Crystal; Method; Remark; Density [g/cm³]; Young's modulus [GPa]; Mean coordination of the cations; Mean bond length [Å]; Formation energy [eV/atom]
amorphous Hf0.64Sr0.36O1.64; r2SCAN+rVV10; a learned potential made the glass; 7.451; 100.509; 6.311; 2.278; -3.602